DFT results

Within r²SCAN, Ag$_{3}$NO$_{3}$Se (space group R3c) (+1.5% [1$\bar{1}$00] uniaxial strain, lateral dimensions fixed) is found to have an average electron effective mass of 0.47 m_0.
Within GLLB-SC, Cd$_{5}$MgTe$_{6}$ (space group C222) is found to have an average electron effective mass of 0.11 m_0.
Within PBEsol, strontium zirconium trioxide (space group Pnma) (biaxial ε$_{∥}$ = +1%, (100) plane) is found to have an average electron effective mass of 0.67 m_0.
Within r2SCAN+D3(BJ), C$_{3}$H$_{5}$N$_{9}$ (space group P$\bar{1}$) (biaxial ε$_{∥}$ = +2%, (001) plane) is found to have an average electron effective mass of 2.42 m_0.
Within PBEsol, AgAl3As2Se2 (space group P-4m2) is found to have an average electron effective mass of 0.12 m_0.
Within GLLB-SC, NaAg3HfTe4 (space group P-43m) (+2.4% uniaxial strain along [001], other dimensions held) is found to have an average electron effective mass of 0.33 m_0.
Cs$_{2}$MgSnTe$_{4}$ (space group I$\bar{4}$2m) was studied in HSE06, where its average electron effective mass equals 0.51 m_0.
Within HSE06, Cd2InSbO6 (space group R3) (+1.5% uniaxial strain along [0001]) is found to have an average electron effective mass of 0.21 m_0.